{"formula": "Hf3Fe", "sg": "No. 123", "xc": "LDA+SOC", "remark": "doubtful: it includes the strain energy of another functional's geometry", "structural energy difference relative to the Cmcm form [meV/atom]": 70.16}
{"formula": "Ti3Pd3Si2Ge", "sg": "No. 174", "xc": "DFT (LDA)", "volume [Å^3/atom]": 14.4}
{"formula": "Ba2AgSbO6", "sg": "No. 87", "case": "-1.2% uniaxial strain along [001]", "xc": "revTPSS", "electron effective mass [mₑ]": 2.36}
{"formula": "CaCuAsF", "sg": "P4/nmm", "xc": "PET-MAD-S 1.6 (machine-learned potential)", "polycrystalline shear modulus in the Voigt-Reuss-Hill approximation [GPa]": 31.29, "E_VRH [GPa]": 81.96, "elastic stiffness constant C11 [GPa]": 108.9, "elastic stiffness constant C12 [GPa]": 56.16, "elastic stiffness constant C13 [GPa]": 58.56, "elastic stiffness constant C33 [GPa]": 86.21}
{"formula": "RbAgC2", "sg": "No. 131", "xc": "hybrid DFT (HSE06)", "elastic stiffness constant C33 [GPa]": 14.24, "elastic stiffness constant C44 [GPa]": 2.66, "Poisson's ratio (Voigt–Reuss–Hill average)": 0.300}
{"formula": "Ta4MoS10", "sg": "No. 160", "xc": "r2SCAN+rVV10", "electronic density of states near the Fermi level (within about 0.4 eV) [states/eV per atom]": 0.497}
{"formula": "TaIrCu4", "sg": "F-43m", "xc": "DFT (PBEsol)", "volume [Å^3/atom]": 12.4}
{"formula": "AgHgF3", "sg": "No. 221", "xc": "hybrid DFT (HSE06)", "remark": "doubtful: it includes the strain energy of another functional's geometry", "E_f [eV per atom]": -1.16}
{"formula": "InAlPAs", "sg": "No. 156", "xc": "DFT (PBEsol)", "elastic stiffness constant C13 [GPa]": 37.00, "elastic stiffness constant C33 [GPa]": 140.2, "elastic stiffness constant C44 [GPa]": 27.46, "Poisson's ratio (Voigt–Reuss–Hill average)": 0.289, "calculated Vickers hardness (empirical relation) [GPa]": 5.080, "longitudinal wave speed c_L in a polycrystal [km/s]": 5.150}
{"formula": "Zr4S5Se2Te", "sg": "No. 156", "case": "at 4 GPa", "xc": "rev-vdW-DF2", "volume [Å^3/atom]": 21.8}
{"formula": "cadmium(II) oxide", "sg": "No. 156", "xc": "LAK", "median of the optical transition energies [eV]": 2.280}
{"formula": "diarsenic trisulfide", "sg": "No. 2", "xc": "rev-vdW-DF2", "hole effective mass m_h* harmonically averaged over directions [mₑ]": 1.251}